Simulation summary

Calculations on InN2Y3 in P6_3/mmc, No. 194 with DFT-PBEsol yield a lattice parameter along the a axis of 3.468 Å and a cell length c of 21.27 Å.